Calculated properties

rhombohedral cadmium cyanamide in R-3m, rhombohedral, +1% (0001) biaxial strain
functional: HSE
calculated minimum vertical band gap: 3.638 eV

tetragonal Fe<sub>2</sub>Ni<sub>3</sub>Au in P4/mmm, tetragonal
functional: GGA-PBEsol
volume: 11.9 Å3/atom